Simulation summary

Within RPBE on r2SCAN geometries, dissolved W in HfN in Fm-3m (rich limits set by the pure elements or spontaneous vacancies, ignoring other compounds) (remark: the same calculation in r2SCAN missed its lab check) is found to have an equilibrium activation energy of diffusion by Hf vacancies, from its most stable site (Hf-rich) of 4.56 eV and an equilibrium activation energy of diffusion by Hf vacancies, from its most stable site (N-rich) of 3.80 eV.